DFT results

Q: What does HSE06 hybrid DFT give for a vacancy on the Al sublattice in orthorhombic Al4CO4 in Cmc2_1 (site 8b at 0.23 0.34 0.79) (remark: further charges may be stable)?
A: The E(2-/3-) - E_VBM is 5.18 eV and the E_CBM - E(2-/3-) is 0.00 eV.

Q: What does r2SCAN meta-GGA give for the (100) surface of TiCuGa2 in P4/mmm (ending in TiGa over CuGa and, on the other side, ending in CuGa over TiGa)?
A: The mean E_surf is 1.72 J m⁻² and the mean surface stress (f_xx + f_yy)/2 (tension positive) is 1.8 N/m.

Task: estimate the r²SCAN+rVV10 result for monoclinic YC in C2/m.
Answer: exfoliation energy normalised by in-plane area 107.9 meV/Å^2, energy of exfoliation 318 meV/atom, single-layer electronic density of states at the Fermi energy 0.51 per eV per atom, work function of the layer 3.88 eV and out-of-plane distance between a layer's outermost nuclei 3.11 Å

Q: What does HSE06 hybrid DFT give for Cd on Ga's site next to S on N's site in wurtzite GaN in P63mc?
A: The E(+/0) - E_VBM is 0.05 eV and the E_CBM - E(+/0) is 3.15 eV.

Q: What does HSE06 hybrid DFT give for the (010) surface plane of orthorhombic ZrSrO3 in Pnma (SrO-terminated, with O beneath, from the bulk band edges)?
A: The ionization energy is 5.07 eV.

Task: estimate the r²SCAN+rVV10 result for Ca2YRh in Amm2.
Answer: atomic volume 31.1 A^3/atom

Q: What does r²SCAN+rVV10 give for the (10-12) surface plane of trigonal Sr3Se2S in P-3m1 (Sr3Se2S-terminated, with Sr3Se2S beneath, from the bulk band edges)?
A: The ionization energy is 4.76 eV.

Task: estimate the HSE06 hybrid DFT result for the (0001) surface of GeSb4Te6S in P-3m1 (ending in Te over Sb and Te, from the bulk band edges).
Answer: ionization energy 4.66 eV